First-principles data

La2MgAg3In4 (space group P-4m2) by r2SCAN -> worst-axis resistivity scaling figure of merit ρ_0 × λ 22.9 ×10⁻¹⁶ Ω m²
BaMgPd2Zn2 (space group P-3m1) by r2SCAN -> worst-axis resistivity scaling figure of merit ρ_0 × λ 25.9 ×10⁻¹⁶ Ω m²
YNi5 (space group P6/mmm) by r2SCAN -> worst-axis resistivity scaling figure of merit ρ_0 × λ 12.1 ×10⁻¹⁶ Ω m², charge-current spin polarization P_j 8 %
LaYGa2Al2 (space group P-3m1) by r2SCAN -> worst-axis resistivity scaling figure of merit ρ_0 × λ 22.4 ×10⁻¹⁶ Ω m²